First-principles data

1. the reaction Ru(cymene)(tmm)* → Ru(cyclo[C(C(CH3)2)CHCHC(CH3)CHCH])(tmm)* + H* on Ru(0001) precovered with 10.1 H per nm², 1.59 nm² cell, cymene: p-cymene, tmm: trimethylenemethane: RPBE//rev-vdW-DF2 (remark: the search may have missed a lower arrangement of the layer) TS energy shift, covered minus clean surface, gas-referenced 0.50 eV